First-principles data

Within r2SCAN, Sb at the Σ13 (320) symmetric tilt grain boundary about [001] in fcc Cu (Cu-site substitution at the site of greatest compression, GB area per solute 0.69 nm²) (remark: this method missed its lab check) is found to have an E$_{seg}$ relative to a substitutional site in bulk Cu (negative if bound) of -0.18 eV.

P at the Ta-terminated Cu(111)/B1-TaN(111) coincidence interface (one solute atom per 0.72 nm², with TaN strained -2.3% and -2.3% to fit a 13:9 surface-cell match at 13.9° rotation) was studied in PBEsol (remark: not checked against measurements; an idealized interface, with no sites tried inside the TaN; the partner has distorted), where its segregation energy at the preferred site with respect to the substitutional position in bulk Cu (negative = exothermic) equals -1.13 eV.